Computed values

We ran r2SCAN on the 193Ir Mössbauer spectrum of Sr2IrPtZn6 (space group Fm-3m) and found that its isomer shift against Ir metal (Ir) is 0.77 mm/s and its quadrupole splitting (Ir) is 0.00 mm/s. When the 193Ir Mössbauer spectrum of Ir6In5B2 (space group P-62m, hexagonal) is calculated with r2SCAN, the isomer shift against Ir metal (Ir) is -0.44 mm/s.